DFT results

| Formula | Space group | Theory | B_0 [GPa] |
|---|---|---|---|
| Ag2AlAsS4 | P1 | HISS | 29 |